Crystal	Functional	Remark	log10 k_fwd (s⁻¹ per site, unit coverages) at 200 °C	log10 k_fwd (s⁻¹ per site, unit coverages) at 300 °C	log10 k_fwd (s⁻¹ per site, unit coverages) at 400 °C	log10 of the backward rate constant in site⁻¹ s⁻¹ at 300 °C and unit coverages
reaction H2* + Cl* → HCl* + H* on Si-terminated Mo5Si3(110)	harmonic transition-state theory on r2SCAN+rVV10//rev-vdW-DF2	the same calculation in rev-vdW-DF2 missed its lab check on barriers	-4.0	-1.7	0.0	7.8